{"compound": "Ti3GeO8", "space_group": "P2/m", "method": "r2SCAN with the gap of HSE06, with independent particles", "largest principal static electronic refractive index n(0)": 2.44, "E_0 (Wemple-DiDomenico model) [eV]": 7.0}
{"compound": "geikielite (magnesium titanate)", "space_group": "R-3", "method": "r2SCAN with the gap of HSE06, with independent particles", "largest principal static electronic refractive index n(0)": 2.10, "E_0 (Wemple-DiDomenico model) [eV]": 8.4}
{"compound": "monoclinic SrLaMgTaO6", "space_group": "P2_1", "method": "r2SCAN with the gap of HSE06, with independent particles", "largest principal static electronic refractive index n(0)": 2.00, "E_0 (Wemple-DiDomenico model) [eV]": 10.0}
{"compound": "tetragonal Al2SiTe", "space_group": "I-42d", "method": "r2SCAN with the gap of HSE06, with independent particles", "largest principal static electronic refractive index n(0)": 3.07, "E_0 (Wemple-DiDomenico model) [eV]": 4.3}